DFT results

Crystal	Symmetry	System	Theory	Workfunction [eV]
Ru2Ir3Zn(110) slab	P4/mmm	film thickness 5.7 Å	DFT-LDA	4.94